Formula, Symmetry, System, Theory, Remark, Result
Sr2AgCuSe4, C2/m, -, TASK, -, theoretical smallest direct gap 0.699 eV
AlScO3, P21/m, -, GGA-PBEsol, doubtful: two programs disagree under PBEsol, hole mass (harmonic mean over directions) 1.780 m_e
NaCd2InSe4, I-42m, -, PET-MAD-S 1.6 (machine-learned potential), -, shear modulus (Hill average) 10.70 GPa; Young's modulus (Hill average) 29.41 GPa; elastic constant C11 50.88 GPa; elastic constant C12 33.71 GPa; elastic constant C13 35.07 GPa; elastic constant C33 43.52 GPa
LaNiSn, P4/nmm, -, optB88-vdW, -, volume 23.2 Å³/atom
In4AsP3, Pm-3m, -, PET-OMAD-S (machine-learned potential), -, volume 20.9 Å³/atom
IrPt7, Fm-3m, -, r²SCAN, -, volume 15.2 Å³/atom
RbNa5H6, P-62m, -, SevenNet-l3i5 (machine-learned potential), doubtful: the cell and its end members may not have kept one structure, energy of mixing from NaH and RbH in the P63/mmc structure 39.9 meV/atom
half-Heusler LuPtBi, -, -, r²SCAN, without LO-TO splitting, top optical phonon 126 cm-1
PbMgC2O6, R-3, -, HISS, doubtful, mean electron mass 1.38 m_e
Ni9CdIn2, P-3m1, -, r²SCAN, -, energy of formation 0.03 eV/atom
NaLaHfSnO6, R3, -, r²SCAN, -, shear modulus (Hill average) 54.60 GPa; Young's modulus (Hill average) 147.0 GPa; elastic constant C11 287.7 GPa; elastic constant C12 125.8 GPa; elastic constant C13 98.93 GPa; elastic constant C33 227.5 GPa
Ag4Al, Immm, -, PET-OMAD-S (machine-learned potential), -, volume 16.3 Å³/atom
Ag2SnSe3, Imm2, -, LDA, -, volume 26.1 Å³/atom
Ti4S3O3, C2, -, GGA-PBEsol, -, density 4.003 g/cm³; mean distance to the nearest neighbour 2.127 Å; lattice constant a 5.299 Å; lattice constant b 10.23 Å; lattice constant c 5.304 Å; β of the conventional cell 104.5 °
MgZn4S4Te, R3m, -, GGA-PBEsol, doubtful, mean lattice thermal conductivity at 300 K 8.458 W/(m K); lattice thermal conductivity across the c axis at 300 K 10.59 W/(m K); lattice thermal conductivity along the c axis at 300 K 4.189 W/(m K); mean lattice thermal conductivity at 300 K with a single isotope of each element 8.769 W/(m K)
Ga2SiS, I-42d, +2% uniaxial strain along [100], r2SCAN+D4, without LO-TO splitting, top optical phonon 413 cm-1